- OH-terminated α-cristobalite SiO2(101) with 4.9 OH nm⁻² as single silanols, reaction O-SiMe(NMe2)2* + H2O → O-SiMe(NMe2)(OH)* + HNMe2 (co-reactant's ligand exchange; following O-H* + SiMe(NMe2)3 → O-SiMe(NMe2)2* + HNMe2; the grafted Si is bonded to one O of the surface), lateral cell size 1.63 nm²: rev-vdW-DF2//r2SCAN+rVV10 (remark: not checked against measurements; includes a rearrangement after desorption; the by-product is still bonded) E_des of the gas-phase product -0.24 eV
- β-Si3N4(0001) terminated with 6.0 NH2 and 6.0 NH groups per nm², reaction N-H* + N-B(NH2)2* → (N)2B(NH2)* + NH3 (condensation; following N-H* + BCl3 → N-BCl2* + HCl and then N-BCl2* + NH3 → N-BCl(NH2)* + HCl and then N-BCl(NH2)* + NH3 → N-B(NH2)2* + HCl; the grafted B is bonded to one NH of the surface), lateral cell size 1.50 nm²: HSE06-D3(BJ)//r2SCAN+rVV10 with a ωB97M-V cluster correction (remark: not checked against measurements; includes a rearrangement after desorption) E_des of the gas-phase product -0.12 eV